Compound & Method & a-axis lattice constant [Å] & experiment \\
\hline
pyrochlore AgSbO₃ & rev-vdW-DF2 & 10.366 & a = 10.25 Å \\